Simulation summary

At the r2SCAN level, a Ga atom (bonded to 4 O at 1.81 to 1.85 Å) in amorphous InGaZnO4 (cooled at 3 K/ps) (defect-free, quenched sample 1) (remark: such values missed their lab check; a learned potential made the glass) shows a C_Q (e²qQ/h) of ⁷¹Ga of -9.3 MHz and an EFG tensor asymmetry of 0.30.